Simulation summary

| Formula | Symmetry | Case | measured | Method | Remark | Result |
|---|---|---|---|---|---|---|
| Pb2CoZnS4 | P4/mmm | - | - | DFT (LDA) | doubtful | maximum spin magnetic moment on a single atom 1.337 μ_B |
| NbHf2TiO8 | Pmmm, #47 | +2.4% biaxial strain parallel to (100), zero out-of-plane strain | - | DFT-PBEsol | - | maximum spin magnetic moment on a single atom 0.292 μ_B; average in-plane normal stress (+ tensile, − compressive) 10.54 GPa |
| FeLiC2O6 | R32, #155 | under uniaxial strain of +1.5% in the [0001] direction, other dimensions fixed | - | PBE+U | - | maximum spin magnetic moment on a single atom 4.221 μ_B |
| chromium(III) chloride | R-3, #148 | same cell size and shape as CrBr3 | unstrained CrCl3 (P3112): ordered moment 2.82 μB (for Cr, 4.2 K) | DFT (LDA) | - | maximum spin magnetic moment on a single atom 3.226 μ_B |